First-principles data

Formula, Space group, System, Method, Remark, Result
InGeBr3, No. 148, -, DFT-PBEsol, -, hole effective mass m_h* harmonically averaged over directions 0.429 m0; elastic constant C11 18.06 GPa; elastic constant C12 16.62 GPa; elastic constant C13 17.06 GPa; elastic constant C33 30.25 GPa
YScIn2N4, I-4m2, "(100) surface, 7.1 Å film", DFT-r2SCAN, -, specific surface energy 1.02 J/m²
In2Ga4As5Sb, No. 6, "neutral In vacancy defect (next to 4 As), 24-atom cell, from the pure elements", DFT-r2SCAN, doubtful, formation energy 3.24 eV
RhNiSi4, No. 166, "(11-20) face, 5.8 Å film", r2SCAN+rVV10, -, vacuum work function 4.94 eV